* SiO2(101) (α-cristobalite, 4.9 single silanols/nm²), reaction O-H* + O-Zr(NMe2)3* → (O)2Zr(NMe2)2* + HNMe2 (later ligand exchange; following O-H* + Zr(NMe2)4 → O-Zr(NMe2)3* + HNMe2; the grafted Zr is bonded to one O and one OH of the surface), 1.63 nm² supercell: r2SCAN+rVV10 (remark: the starting surface has a lower form) length of the new Zr-O bond in the product 2.00 Å